Calculated properties

## amorphous SiO2 with 1.4 free OH per nm², etch step (*O)2SiF2 + HF(g) → (*O)SiF3 + *OH (HF breaking the Si-O back bond, with a neighbouring group of the surface as the proton's relay; once the site has reacted with 1 HF), at the Si that starts bonded to F at 1.58, F at 1.58, O at 1.59 and O at 1.60 Å, whose 1.60 Å bond breaks, 1.45 nm² cell
transition-state theory on HSE06-D3(BJ)//r2SCAN+rVV10 results
remark: r2SCAN+rVV10 missed its lab check on barriers; one patch of a glass that a learned potential made; one site of one small amorphous model; other bonds change too; the surface is metastable, as it has a lower form
log10 of the rate of passage through the TS in s⁻¹ per free site from the gas-phase reactant at 1 Torr and 25 °C: -13.7
log10 of the rate of passage through the TS in s⁻¹ per free site from the gas-phase reactant at 1 Torr and 250 °C: -6.5
log10 of the rate of passage through the TS in s⁻¹ per free site from the gas-phase reactant at 1 Torr and 600 °C: -2.5
log₁₀[k(25 °C)/s⁻¹] for reaction from the adsorbed complex: -10.0
log₁₀[k(250 °C)/s⁻¹] for reaction from the adsorbed complex: -0.3
log₁₀[k(600 °C)/s⁻¹] for reaction from the adsorbed complex: 4.9

## clean β-Si3N4(0001) surface, etch step CF4(g) → CF2 (on 1 N) + 2 F (each on 1 Si) (CF4 breaking its C-F bond), 1.50 nm² cell
transition-state theory on HSE06-D3(BJ)//r2SCAN+rVV10 results
remark: not checked against measurements; the surface is metastable, as it has a lower form
lg(r/s⁻¹) per free surface site at 25 °C, starting from the gas at a pressure of 1 Torr: -9.3
lg(r/s⁻¹) per free surface site at 250 °C, starting from the gas at a pressure of 1 Torr: -4.1
lg(r/s⁻¹) per free surface site at 600 °C, starting from the gas at a pressure of 1 Torr: -1.1
log10 of the rate coefficient in s⁻¹ for crossing the activation barrier from the adsorbed state, 25 °C: -2.2
log10 of the rate coefficient in s⁻¹ for crossing the activation barrier from the adsorbed state, 250 °C: 4.5
log10 of the rate coefficient in s⁻¹ for crossing the activation barrier from the adsorbed state, 600 °C: 8.2

## (100) silicon with a 2×1 dimer reconstruction and every dimer atom singly F-terminated, etch step (*Si)2(*SiF)SnF + HF(g) → (*Si)2SnF2 + *SiHF (HF breaking the Sn-Si dimer bond; Sn in place of the reacting Si atom), 1.18 nm² cell
transition-state theory on rev-vdW-DF2//r2SCAN+rVV10 results
remark: r2SCAN+rVV10 missed its lab check on barriers
log10 of the rate of passage through the TS in s⁻¹ per free site from the gas-phase reactant at 1 Torr and 25 °C: -9.3
log10 of the rate of passage through the TS in s⁻¹ per free site from the gas-phase reactant at 1 Torr and 250 °C: -4.1
log10 of the rate of passage through the TS in s⁻¹ per free site from the gas-phase reactant at 1 Torr and 600 °C: -1.3
log₁₀[k(25 °C)/s⁻¹] for reaction from the adsorbed complex: -3.6
log₁₀[k(250 °C)/s⁻¹] for reaction from the adsorbed complex: 3.3

## unpassivated, adsorbate-free Si(001) surface, 2×1, reaction Si3H8(g) → SiH(SiH3)2* + H* (dissociative adsorption) at neighbouring atoms of two dimers in one row (bare Ge and bare Ge), 2.36 nm² cell
transition-state theory on RPBE//r2SCAN+rVV10 results
remark: r2SCAN+rVV10 missed its lab check on barriers; a state with two lone dangling bonds may have a lower, spin-polarized form
log rate (base 10, s⁻¹ per free site) with the gas at 1 Torr as the initial state, at 400 °C: -5.5
log rate (base 10, s⁻¹ per free site) with the gas at 1 Torr as the initial state, at 600 °C: -4.1
log rate (base 10, s⁻¹ per free site) with the gas at 1 Torr as the initial state, at 800 °C: -3.1
log rate (base 10, s⁻¹ per free site) with the gas at 1 Torr as the initial state, at 1000 °C: -2.5

## α-AlF3(01-12) at its fivefold-coordinated site, ligand transfer F* + GeCl4 → Cl* + GeFCl3, which hands Cl to a top Al atom (originally bonded to 5 F), 1.92 nm² cell
transition-state theory on HSE06-D3(BJ)//r2SCAN+rVV10 results
remark: r2SCAN+rVV10 missed its lab check on barriers; a lower path may exist; the products lie above the transition state
lg(r/s⁻¹) per free surface site at 150 °C, starting from the gas at a pressure of 1 Torr: 1.3
lg(r/s⁻¹) per free surface site at 250 °C, starting from the gas at a pressure of 1 Torr: 1.1
lg(r/s⁻¹) per free surface site at 350 °C, starting from the gas at a pressure of 1 Torr: 1.0
log10 of the rate coefficient in s⁻¹ for crossing the activation barrier from the adsorbed state, 150 °C: 5.9
log10 of the rate coefficient in s⁻¹ for crossing the activation barrier from the adsorbed state, 250 °C: 7.1
log10 of the rate coefficient in s⁻¹ for crossing the activation barrier from the adsorbed state, 350 °C: 7.8

## unpassivated, adsorbate-free Ge(001) surface, 2×1, reaction C2H2(g) → C2H2* (addition to dangling bonds; one C atom bonds to each site) at neighbouring atoms of two dimers in one row (bare Ge and bare Ge), 2.56 nm² cell
transition-state theory on HSE06-D3(BJ)//r2SCAN+rVV10 results
remark: r2SCAN+rVV10 missed its lab check on barriers
log rate (base 10, s⁻¹ per free site) with the gas at 1 Torr as the initial state, at 300 °C: -1.7
log rate (base 10, s⁻¹ per free site) with the gas at 1 Torr as the initial state, at 400 °C: -1.2
log rate (base 10, s⁻¹ per free site) with the gas at 1 Torr as the initial state, at 500 °C: -0.7
lg(k/s⁻¹), adsorbed state → TS, at 300 °C: 3.1
lg(k/s⁻¹), adsorbed state → TS, at 400 °C: 4.3
lg(k/s⁻¹), adsorbed state → TS, at 500 °C: 5.2

## unpassivated, adsorbate-free Si(001) surface, 2×1, reaction AsH3(g) → AsH2* + H* (dissociative adsorption; AsH2 goes to the Si atom and H to the C atom) at the two atoms of one dimer (bare Si and bare C), 2.36 nm² cell
transition-state theory on r2SCAN+rVV10 results
remark: this method missed its lab check on barriers
log rate (base 10, s⁻¹ per free site) with the gas at 1 Torr as the initial state, at 400 °C: 3.0
log rate (base 10, s⁻¹ per free site) with the gas at 1 Torr as the initial state, at 600 °C: 3.0
log rate (base 10, s⁻¹ per free site) with the gas at 1 Torr as the initial state, at 800 °C: 3.0
log rate (base 10, s⁻¹ per free site) with the gas at 1 Torr as the initial state, at 1000 °C: 3.1
lg(k/s⁻¹), adsorbed state → TS, at 400 °C: 8.3
lg(k/s⁻¹), adsorbed state → TS, at 600 °C: 9.3

## amorphous Al2O3 with 7.2 F per nm², etch step HBr(g) → Br (on 1 Al) + H (on 1 O) (HBr splitting its H-Br bond, starting over Al and O), 1.11 nm² cell
transition-state theory on HSE06-D3(BJ)//r2SCAN+rVV10 results
remark: not checked against measurements; a lower path may exist; a surface atom is also pulled from its site; one patch of a glass that a learned potential made; the surface is metastable, as it has a lower form
log10 of the rate of passage through the TS in s⁻¹ per free site from the gas-phase reactant at 1 Torr and 600 °C: 4.3
log₁₀[k(25 °C)/s⁻¹] for reaction from the adsorbed complex: 6.4
log₁₀[k(250 °C)/s⁻¹] for reaction from the adsorbed complex: 9.3
log₁₀[k(600 °C)/s⁻¹] for reaction from the adsorbed complex: 10.8

## HfO2(-111) (monoclinic, fluorinated surface, 18.3 F/nm²), ligand transfer F* + GeCl4 → Cl* + GeFCl3, which hands Cl to a top Hf atom (originally bonded to 5 F and 3 O), 1.31 nm² cell
transition-state theory on rev-vdW-DF2//r2SCAN+rVV10 results
remark: r2SCAN+rVV10 missed its lab check on barriers; the products lie above the transition state; the starting site has a lower form; the surface is metastable, as it has a lower form
lg(r/s⁻¹) per free surface site at 150 °C, starting from the gas at a pressure of 1 Torr: -9.5
lg(r/s⁻¹) per free surface site at 250 °C, starting from the gas at a pressure of 1 Torr: -7.6
lg(r/s⁻¹) per free surface site at 350 °C, starting from the gas at a pressure of 1 Torr: -6.3
log10 of the rate coefficient in s⁻¹ for crossing the activation barrier from the adsorbed state, 150 °C: -2.0
log10 of the rate coefficient in s⁻¹ for crossing the activation barrier from the adsorbed state, 250 °C: 0.5
log10 of the rate coefficient in s⁻¹ for crossing the activation barrier from the adsorbed state, 350 °C: 2.2

## amorphous InGaZnO4 with 6.9 OH groups per square nanometer, reaction O-GaMe2* + H2O → O-GaMe(OH)* + CH4 (co-reactant's ligand exchange; following O-H* + GaMe3 → O-GaMe2* + CH4; the grafted Ga is bonded to two O of the surface), 1.16 nm² cell
transition-state theory on HSE06-D3(BJ)//r2SCAN+rVV10 results
remark: r2SCAN+rVV10 missed its lab check on barriers; a lower path may exist; one patch of a glass that a learned potential made; other bonds change too; the barrier may be largely the molecule's release from another site
log rate (base 10, s⁻¹ per free site) with the gas at 1 Torr as the initial state, at 200 °C: -4.2
log rate (base 10, s⁻¹ per free site) with the gas at 1 Torr as the initial state, at 300 °C: -3.2
log rate (base 10, s⁻¹ per free site) with the gas at 1 Torr as the initial state, at 400 °C: -2.5
lg(k/s⁻¹), adsorbed state → TS, at 100 °C: -6.1
lg(k/s⁻¹), adsorbed state → TS, at 200 °C: -2.1
lg(k/s⁻¹), adsorbed state → TS, at 300 °C: 0.4

## clean Si(001)-2×1, with one P atom in the nearest like top site that isn't bonded to the site, reaction AsH3(g) → AsH2* + H* (dissociative adsorption) at the two atoms of one dimer (bare Si and bare Si), 2.36 nm² cell
transition-state theory on RPBE//r2SCAN+rVV10 results
remark: r2SCAN+rVV10 missed its lab check on barriers
log rate (base 10, s⁻¹ per free site) with the gas at 1 Torr as the initial state, at 400 °C: 1.1
log rate (base 10, s⁻¹ per free site) with the gas at 1 Torr as the initial state, at 600 °C: 1.5
log rate (base 10, s⁻¹ per free site) with the gas at 1 Torr as the initial state, at 800 °C: 1.7
log rate (base 10, s⁻¹ per free site) with the gas at 1 Torr as the initial state, at 1000 °C: 1.9

## H-covered GaP(001)-2×2, reaction InCH3(g) + H* → InH(CH3)* (insertion in a surface bond) at a surface P atom, one H on each dimer, 1.18 nm² cell
transition-state theory on RPBE//r2SCAN+rVV10 results
remark: not checked against measurements
log rate (base 10, s⁻¹ per free site) with the gas at 1 Torr as the initial state, at 400 °C: -1.1
log rate (base 10, s⁻¹ per free site) with the gas at 1 Torr as the initial state, at 550 °C: -0.3
log rate (base 10, s⁻¹ per free site) with the gas at 1 Torr as the initial state, at 700 °C: 0.2

## H-passivated Si0.25Ge0.75(001)-2×1, except at the reaction site, reaction SiHCl3(g) → SiHCl2* + Cl* (dissociative adsorption) at the two atoms of one dimer (bare Si and bare Si), 2.51 nm² cell
transition-state theory on r2SCAN+rVV10 results
remark: this method missed its lab check on barriers; one random arrangement of the alloy
log rate (base 10, s⁻¹ per free site) with the gas at 1 Torr as the initial state, at 300 °C: 1.8
log rate (base 10, s⁻¹ per free site) with the gas at 1 Torr as the initial state, at 400 °C: 1.7
log rate (base 10, s⁻¹ per free site) with the gas at 1 Torr as the initial state, at 500 °C: 1.7
lg(k/s⁻¹), adsorbed state → TS, at 300 °C: 9.9
lg(k/s⁻¹), adsorbed state → TS, at 400 °C: 10.2
lg(k/s⁻¹), adsorbed state → TS, at 500 °C: 10.4